Simulation summary

formula & symmetry & theory & result \\
\hline
lithium titanium niobium oxide (Li7Ti12NbO30) & #146 & r²SCANh & computed band gap 4.08 eV \\
MnSmSbO & #129 & Boltzmann equation in r²SCAN & share of the lattice thermal conductivity that is tunnelling between modes at 300 K by the Boltzmann equation in r2SCAN 1.51 %; mean width of the phonons, as a share of their frequency, in r2SCAN at 300 K 1.2 % \\
manganese germanide (Mn13Ge2) & #2 & r2SCAN meta-GGA & energy of formation -0.04 eV/atom \\
Nd4SbTe3 & #139 & r²SCAN+rVV10 & density 7.01 g/cm³; energy above competing phases 1 meV/atom; states at Fermi level 0.48 per eV per atom \\